DFT results

Within DFT (r2SCAN), Hf₃CoNi₂P₃ [No. 38] (remark: doubtful: it includes the strain energy of another functional's geometry) is found to have an E_form of -1.04 eV/atom.
Within rSCAN, LaAlO₃ (LAO) [No. 156] is found to have an E_form of -3.05 eV/atom. In experiments on LaAlO3 (perovskite, R-3c), the formation enthalpy is -1801.6 kJ/mol (298 K).
Within PET-OMat-S (machine-learned potential), B2 ZnAu [No. 221] is found to have an E_form of -0.22 eV/atom. Experimentally, it has a formation enthalpy of -46.1 kJ/mol (298 K).
Within LAK, KAgBr₃ [No. 161] (remark: doubtful: it includes the strain energy of another functional's geometry) is found to have an E_form of -1.17 eV/atom.
Within DFT (PBE), PbSi₁₁ [No. 156] is found to have an E_form of 0.14 eV/atom.
AgCuNiBi [No. 216] was studied in PET-OMat-S (machine-learned potential), where its E_form equals 0.29 eV/atom.
Within SevenNet-l3i5 (machine-learned potential), InGa3O6 [Cm] is found to have an E_form of -1.70 eV/atom.
Ni₃Fe [No. 139] was studied in BLYP (remark: doubtful: it includes the strain energy of another functional's geometry), where its E_form equals -0.06 eV/atom.
Ti2AgCu3 [P3m1] was studied in SevenNet-0 (machine-learned potential), where its E_form equals 0.08 eV/atom.
HgZnSeTe [P2] was studied in DFT (PBEsol), where its E_form equals -0.24 eV/atom.
ordered HgS₀.₂Te₀.₈ [No. 139] was studied in revTPSS (remark: doubtful: it includes the strain energy of another functional's geometry), where its E_form equals 0.01 eV/atom.
Within PET-OMat-S+D3(BJ) (machine-learned potential), HgZn3Se4 [P3m1] is found to have an E_form of -0.51 eV/atom.